First-principles data

1. ZrMo2(110) on an In4Te3(010) substrate: r²SCAN+rVV10 shortest distance across 2.83 Å, interface dipole -0.592 eV